First-principles data

r2SCAN molecular dynamics gives the recoil ejection of AlF from the surface of α-Al2O3(0001) originally bare, then O → 2 F substitution at 7.3 per nm² (collective outward surface-normal kick of AlF, 1 Al-O and 2 Al-F substrate bonds, Al 0.88 Å below the highest atom, 1.37 nm² cell, 0 K) (remark: not checked against measurements) an estimated residual outward kinetic energy of AlF3 after escape, for a recoil energy of 8.51 eV of 0.09 eV, an estimated residual outward kinetic energy of AlF3 after escape, for a recoil energy of 9.009 eV of 0.65 eV, an estimated residual outward kinetic energy of AlF3 after escape, for a recoil energy of 11.63 eV of 2.74 eV and an estimated residual outward kinetic energy of AlF3 after escape, for a recoil energy of 17.1 eV of 5.79 eV.